Calculated properties

| crystal | space group | method | formation energy per atom [eV/atom] |
|---|---|---|---|
| MgInZr8Cu2 | I4/mmm | r²SCAN+SOC | -0.16 |